Computed values

According to ωB97X-D3(BJ), the transition state of the gas-phase ligand exchange MoOF4 + TiCl4 → MoOClF3 + TiCl3F (singlet path) has a d(Ti–F) of the forming bond of 2.30 Å and a Ti–F Mayer bond order (forming bond) of 0.16.
At the ωB97X-D3(BJ) level, the transition state of the gas-phase ligand exchange TiF4 + SnCl4 → TiClF3 + SnCl3F (singlet path, step 1 of 2) shows a Ti–F distance (bond broken in the reaction) of 2.02 Å, a MBO of the Ti–F bond that breaks in the reaction of 0.37, a Sn–Cl distance (bond broken in the reaction) of 2.55 Å, a MBO of the Sn–Cl bond that breaks in the reaction of 0.54, a separation of the titanium and chlorine atoms between which the reaction forms a bond of 2.39 Å and a bond order (Mayer) of the Ti–Cl bond formed on going from reactants to products of 0.64.